With GGA-PBE, we obtain for Ta2O5 (Pmmn) a formation energy of -2.85 eV/atom. Experiment gives Ta2O5 (phase not stated) a formation enthalpy of -486 kcal/mol (298 K). With r²SCAN+rVV10, we obtain for Si3C (Pmn21) (remark: doubtful: it includes the strain energy of another functional's geometry) a formation energy of 0.13 eV/atom.